Within rSCAN, a sheet of SnZnSSe [R3m] (3 layers) (remark: doubtful) is found to have an electron affinity (EA) of 3.98 eV.

A substitutional Bi impurity at the S site (Bi(S)) (next to 4 Ag and 2 Y) in CaYAgS3 [C2/m, no. 12] (1 out of 18) was studied in DFT (PBEsol), where its substitution energy E_sub equals 2.59 eV.

Ti3ZnN [Cmcm, no. 63] was studied in MS1, where its electronic DOS in a window of about ±0.4 eV centered on the Fermi energy equals 0.658 states/eV per atom.

A neutral Mo vacancy (8-fold site) in Ta4Mo3Ir [Pmmm] (32-atom cell, from the pure elements) was studied in r²SCAN+SOC (remark: doubtful: it includes the strain energy of another functional's geometry), where its defect formation energy equals 3.44 eV.

A substitutional Cd impurity at the Al site (Cd(Al)) in Al2MnWO8 [Cmmm, no. 65] (1 out of 4) was studied in DFT (r2SCAN), where its unit cell dimension a equals 6.272 Å, its b equals 6.655 Å, its cell parameter along the c axis equals 5.853 Å, its ⟨d⟩ from the doped site to its 6 NNs equals 2.154 Å and its relative change in volume per atom equals 6.032 %.

Within optB86b-vdW, a substitutional Ta impurity at the Hf site (Ta(Hf)) in HfTiNi2Ge4 [P4mm, no. 99] (1 out of 4) is found to have an electronic DOS in a window of about ±0.4 eV centered on the Fermi energy of 0.670 states/eV per atom.

Sr4Pb4S4Te3Se [R3m] was studied in DFT (r2SCAN), where its directionally averaged hole effective mass (harmonic mean) equals 0.492 m_0 and its ΔE_mix vs. R3m SrPbSSe and R3m SrPbSTe equals 9.099 meV atom⁻¹.

A (11-20)-oriented surface of InSn2Te3 [P-3m1, no. 164] (8.8 Å thin film) was studied in hybrid DFT (HSE06) (remark: doubtful: it includes the strain energy of another functional's geometry), where its surface energy per unit area equals 0.16 J m⁻².

Within HSE03, a (100)-oriented surface of Ca4Pd2N [I4/mmm, no. 139] (11.7 Å thin film) (remark: doubtful: it includes the strain energy of another functional's geometry) is found to have a surface energy per unit area of 0.62 J m⁻².

Ti2Ir2CoCuAl2 [P-4m2, no. 115] was studied in PBEsol+DMFT, where its largest long-lived d-shell local moment in the paramagnetic state equals 0.770 μB and its highest instantaneous on-site magnetic moment of the d electrons equals 1.560 μB.

RbK3ZnP2 [R3m, no. 160] was studied in DFT (PBEsol), where its cell volume per atom equals 34.4 Å³ per atom.

A (11-20)-oriented surface of HfZrCu6 [R-3, no. 148] (7.4 Å thin film) was studied in hybrid DFT (HSE06), where its work function Φ equals 4.60 eV.

A substitutional Ag impurity at the Zn site (Ag(Zn)) in LiZn2GaO4 [I-42m, no. 121] (1 out of 8) was studied in DFT (r2SCAN), where its calculated largest eigenvalue gap in the neighborhood of the Fermi level equals 1.575 eV and its calculated occupied-unoccupied gap equals 0.000 eV.

SrBi2HfS5O [P1, no. 1] was studied in SCAN (remark: doubtful: it includes the strain energy of another functional's geometry), where its ΔE_f equals -1.38 eV/atom.

A substitutional Sb impurity at the Mn site (Sb(Mn)) in CsMnAs [P4/nmm, no. 129] (1 out of 8) was studied in DFT (PBEsol) (remark: doubtful: the cell's symmetry or starting geometry may have kept it from a lower structure), where its electronic DOS in a window of about ±0.4 eV centered on the Fermi energy equals 0.453 states/eV per atom, its spin polarization near the Fermi level equals -23.06 % and its net spin magnetic moment per cell equals 5.36 μB.

Within vdW-DF-cx, Ti2NbRu3 [P4/mmm] is found to have an electronic DOS in a window of about ±0.4 eV centered on the Fermi energy of 0.622 states/eV per atom.

Within DFT (r2SCAN), a substitutional Ga impurity at the Mn site (Ga(Mn)) in L12 MnPt3 (1 out of 8) is found to have an electronic DOS in a window of about ±0.4 eV centered on the Fermi energy of 0.678 states/eV per atom, a spin polarization near the Fermi level of 12.42 %, a net spin magnetic moment per cell of 31.22 μB and a max. atomic spin moment m_s of 4.134 μB.

A substitutional Sb impurity at the Se site (Sb(Se)) in CuGePSe [R3m, no. 160] (1 out of 13) was studied in DFT (PBEsol), where its substitution energy E_sub equals 1.41 eV.

A substitutional P impurity at the O site (P(O)) (site 1 of 3) in Mg5ZnO6 [R32, no. 155] (1 out of 24) was studied in r²SCAN-L (remark: doubtful: it includes the strain energy of another functional's geometry), where its substitution energy E_sub equals 8.47 eV.

The (110) surface of Zr5Mo [P4/mmm] (9.3 Å film) was studied in DFT (PBEsol), where its work function Φ equals 4.16 eV.

A substitutional Mo impurity at the Re site (Mo(Re)) in Li5ReN4 [Pmmn, no. 59] (1 out of 4) was studied in DFT (PBEsol), where its calculated largest eigenvalue gap in the neighborhood of the Fermi level equals 2.848 eV and its calculated occupied-unoccupied gap equals 0.000 eV.

A neutral vanadium-on-Al antisite in VMoMnFeAl [R3m, no. 160] (relative to the pure elements, supercell of 35 atoms) was studied in hybrid DFT (HSE06) (remark: doubtful: it includes the strain energy of another functional's geometry), where its defect formation energy equals 0.87 eV.

Cs2MnBr6 [Fm-3m] was studied in DFT (r2SCAN), where its magnetization M equals 0.33 μ_B/atom.

I substituting for Br (2-fold site) in Rb2NaScBr6 [I4/m] (1 in 30) was studied in MS0 (remark: doubtful: it includes the strain energy of another functional's geometry), where its substitution energy E_sub equals 0.68 eV.

RbKH2I4 [I422, no. 97] was studied in r²SCAN-L, where its effective mass of electrons equals 0.80 m_0.

A substitutional S impurity at the Se site (S(Se)) in NpOSe [P4/nmm, no. 129] (1 out of 8) was studied in DFT (PBEsol), where its substitution energy E_sub equals -0.23 eV.

ScZrSi [P4/nmm, no. 129] was studied in DFT (PBEsol), where its elastic tensor component C33 equals 221.3 GPa, its elastic tensor component C44 equals 53.99 GPa, its ν_VRH equals 0.299, its isotropic aggregate V_P equals 5.879 km s⁻¹, its polycrystalline transverse sound velocity equals 3.150 km s⁻¹ and its θ_D^el equals 387.2 K.

A (11-20)-oriented film of LaAuGe (thickness: approx. 9 Å, indexing: ordered cell, substitution: Ag for outermost Au) was studied in hybrid DFT (HSE06), where its calculated band gap E_g equals 0.00 eV.

Mn2IrO4 [Cmmm] was studied in rSCAN, where its magnetization M equals 1.28 μ_B/atom.

A (010)-oriented surface of BaSn5Te6 [C2/m, no. 12] (13.6 Å thin film) was studied in DFT (PBEsol), where its surface energy per unit area equals 0.36 J m⁻².

A (100)-oriented surface of CrPtNi3 [C2/m, no. 12] (12.7 Å thin film) was studied in DFT (r2SCAN), where its average nearest-neighbor distance equals 2.407 Å, its film thickness t from the outermost nuclear positions equals 11.18 Å and its smallest interatomic separation equals 2.280 Å.

Cd5SeTe4 [I-4m2, no. 119] was studied in PBEsol+D3, where its effective mass of electrons equals 0.05 m_0.